Simulation summary

Calculations on an ordered monolayer of the alcohol C18H38O (R-OH → RO* + H*, R = octadecyl, H* on a surface anion) on TiO2(101) (anatase, clean surface) (packing density 2.58 molecules/nm², 1 per supercell) with rev-vdW-DF2 (remark: this kind of calculation missed its lab check; protons moved, so the layer isn't quite the equation's product) yield a ML thickness (top atom of uncoated substrate to top atom of film, leaving out H) of 11.4 Å.

With optB88-vdW//rev-vdW-DF2, we obtain for the reaction Mo((CH3)3CN)2Cl2(g) → Mo(s) + 2 CH3C(CH2)CH3(g) + Cl2(g) + H2(g) + N2(g) (remark: this method missed its lab check, putting depositions too far uphill) an electronic energy of reaction of 4.78 eV, a Gibbs free energy of reaction at 200 °C and 1 bar partial pressure of each gas of 1.56 eV, a Gibbs free energy of reaction at 300 °C and 1 bar partial pressure of each gas of 0.98 eV and a Gibbs free energy of reaction at 400 °C and 1 bar partial pressure of each gas of 0.40 eV.

With r2SCAN + T-matrix and Boltzmann transport, we obtain for a tantalum-for-tin substitution (Ta_Sn) in tetragonal rutile SnO2 (q = +1, n_def = 1 × 10²⁰ cm⁻³, no scattering by free carriers) (remark: this method missed its lab check on dopants that give free carriers) a mean phonon-defect scattering rate at 1.5 THz (mass perturbation only) of 0.28 ns⁻¹, a mean phonon-defect scattering rate at 2 THz (mass perturbation only) of 1.3 ns⁻¹, a mean phonon-defect scattering rate at 3 THz (mass perturbation only) of 18 ns⁻¹, a mean phonon-defect scattering rate at 4 THz (mass perturbation only) of 17 ns⁻¹, a mean phonon-defect scattering rate at 6 THz (mass perturbation only) of 13 ns⁻¹ and a mean phonon-defect scattering rate at 8 THz (mass perturbation only) of 11 ns⁻¹.

Calculations on interstitial H in amorphous In-Ga-Zn oxide (In:Ga:Zn = 10:1:1) (177-atom sample no. 3, Fermi level at the conduction band minimum, against ½H2) with HISS (remark: a learned potential made the glass; not checked against measurements) yield a min. E_f over sites (charge state +1) of -1.32 eV, a most-stable-site formation energy (charge -1, only hydridic H counted at -1) of 0.49 eV and a minimum E_form over sites (q = -1, hydroxyl next to 2 trapped electrons) of 0.48 eV.

Calculations on Al(C2H5)2F dissociation into Al(C2H5)F and C2H5 on the Al-terminated (110) surface of γ-TiAl with rev-vdW-DF2 yield a breaking Al-C bond distance at the TS of 2.56 Å, a transition-state imaginary-mode wavenumber with immobile slab atoms, sign dropped of 81 cm⁻¹, a net Bader charge on the adsorbate in the activated complex of -1.17 e and an E_ZPE(TS) − E_ZPE(IS) of -0.01 eV.

Calculations on the WO(OH)Cl2* + H* -> WOCl2* + H2O* step on the Si-terminated tetragonal WSi2(112) slab with RPBE//rev-vdW-DF2 (remark: this method puts whole depositions too far uphill; the surface itself rearranges) yield a reaction energy with each species adsorbed separately of 0.72 eV.

With transition-state theory on optB88-vdW//r2SCAN+rVV10, we obtain for tetrakis(dimethylamido)hafnium adsorbed on a full inhibitor layer of acetic acid (bound by AcOH + OH* → C2H3O2* + H2O; 5.4 per nm²) on amorphous Al2O3 surface bearing 7.2 OH groups per nm² (surface cell area 1.11 nm², p = 10 Pa) (remark: not checked against measurements; one patch of a glass that a learned potential made; the reference layer relaxed to a lower form; the slab has a lower form; with estimated vibrations) a log10 of the fractional coverage of physisorbed or chemisorbed intact molecules in equilibrium with the gas at 250 °C, not counting reactions of -7.4.

With HSE06 + Boltzmann transport with a constant relaxation time, we obtain for BaIrP (P213, no. 198) (r2SCAN-optimized geometry) (remark: the same calculation in r2SCAN missed its lab check on Hall coefficients for a constant mean free path) a weak-field ordinary Hall coefficient at 295 K of 7.70 ×10⁻¹⁰ m³/C.

With r2SCAN meta-GGA, we obtain for a Zn atom (bonded to 4 O and 1 H; to 4 O without the defect; 1.74 Å from the defect) at interstitial H (charge -1; as H on metal; nearest metals Zn at 1.7 Å, Zn at 1.7 Å, In at 2.7 Å, In at 3.2 Å and Zn at 3.4 Å) in amorphous In-Ga-Zn-O (In:Ga:Zn = 2:1:2) (remark: not checked against measurements; a learned potential made the glass; usually not the lowest form at this charge; without the cell's charged background, about 0.2 eV higher per unit of positive charge; with the core hole its sign may differ) an initial-state Zn 1s binding energy relative to the average for zinc in the defect-free film of -0.31 eV and an initial-state Zn 1s core-level binding energy shift relative to the same atom in the defect-free structure of -0.21 eV.

Calculations on the etch step (*N)2(*NH)Si(OH) + HCl(g) → (*N)2(*NH)SiCl + H2O(g) (HCl replacing OH) on β-Si3N4(0001) slab capped with 6.0 NH2/nm² and 6.0 NH/nm² (1.50 nm² slab model) with HSE06-D3(BJ)//r2SCAN+rVV10 yield a computed initial thin-slab band gap including surface states of 4.39 eV, a HOMO level of the slab before the etch step (E_vac = 0) of -5.08 eV, a slab LUMO energy vs. vacuum before the reaction step of -0.69 eV, a computed thin-slab band gap including surface states at the transition state of 4.24 eV, a computed E_LUMO − E_HOMO of the reacted thin slab (surface states counted, any gas product removed) of 4.36 eV and a highest occupied energy level of the slab relative to vacuum after the reaction step and removal of any gaseous product of -5.13 eV.

With HSE06 (partly with r2SCAN force constants) + T-matrix and Boltzmann transport, we obtain for a gallium-for-indium substitution (Ga_In) in cubic In2O3 (S6 site of the In sublattice, net charge +2, 1x10^20 defects per cm^3, ignoring scattering by free electrons and holes) (remark: the same calculation in r2SCAN missed its lab check on dopants that give free carriers; the defect's scattering is probably a little low; rough, as an atom is too loosely held to be harmonic) a lattice thermal conductivity κ_L at room temperature for a boundary mean free path of 20 nm of 3.07 W/m-K, a lattice thermal conductivity κ_L at room temperature for a boundary mean free path of 100 nm of 4.52 W/m-K and a lattice thermal conductivity κ_L at room temperature for a boundary mean free path of 1000 nm of 7.15 W/m-K.

Calculations on a Mo atom (in Cl2H2MoO2; bonded to 2 O and 2 Cl, and to O of the surface) of the adsorbed product of the step O-MoCl3(OH)* + H2O → O-MoCl2(OH)2* + HCl (earlier: MoCl5 binds at O-H and loses Cl as HCl, then H2O replaces the grafted group's Cl with OH, releasing HCl) on α-cristobalite SiO2(101) surface with 4.9 single silanol groups per nm² (surface concentration Γ = 0.61 nm⁻²) with PBEsol ΔSCF on r2SCAN+rVV10 geometries (remark: not checked against measurements; the product may have lower forms; about the mean of a spin-split line; functionals disagree widely; less sure for a transition metal in a compound) yield a core-level Mo 3d5/2 binding-energy shift (relative to Mo bonded to 6 C in gaseous hexacarbonylmolybdenum) of 3.13 eV.

Calculations on the Cu monomer on Ta(110) with a quarter of the first-layer atoms replaced by Ni with RPBE (remark: not checked against measurements; the added element's arrangement is assumed) yield an E_d (hopping, easiest direction) of 0.437 eV and an exchange diffusion barrier with a surface atom of 0.678 eV.

With LAK on r2SCAN geometries, we obtain for an O atom (bonded to 2 In and 1 Ga; 2.49 Å from the defect) at interstitial H (charge -1; as H on metal; nearest metals Zn at 1.7 Å, Zn at 1.8 Å, In at 2.1 Å, In at 3.1 Å and In at 3.3 Å) in amorphous In-Ga-Zn-O (In:Ga:Zn = 2:1:1) (remark: such values missed their lab check; a learned potential made the glass; usually not the lowest form at this charge) a ¹⁷O quadrupolar coupling constant C_Q of 4.28 MHz.

Calculations on the [1-10] asymmetric tilt Σ3 (110)/(114) GB of Si (diamond structure) with DFT (PBEsol) (remark: from thin grains and few k-points, so it can be tenths of an eV off; may depend on the cell's size) yield a highest occupied level relative to the bulk VBM of 0.04 eV and a lowest unoccupied level measured from the bulk CBM of -0.06 eV.

With RPBE on rescaled rev-vdW-DF2 geometries, we obtain for substitutional P at a site 3.7 Å below the Rh(100) surface (remark: the same calculation in rev-vdW-DF2 missed its lab check on pure metals) an E_form(P_Rh) with respect to PH3(g) − 3/2 H2(g) and solid Rh of 0.11 eV.